hybrid DFT (HSE06) predicts that O1 S1 Y1 (Cm) has an average volume per atom of 18 Å³/atom. DFT (r2SCAN) gives Mn1 Pt7 (I4/mmm) (in the unit cell of TiPt7) a density of states within about 0.2 eV of the Fermi energy of 0.941 states/eV per atom, a spin polarization near E_F of 18.89 % and a largest single-site spin moment (m_max) of 4.066 Bohr magnetons. GFN1-xTB (tight binding) predicts that Ir1 Ni2 Si4 (R-3m) has a lowest optical-branch frequency at the BZ center (negative for an imaginary mode) of 62.00 cm⁻¹. PET-OMat-S (machine-learned potential) gives CaIrFeGe2 (I-4m2) a bulk modulus of 105 GPa.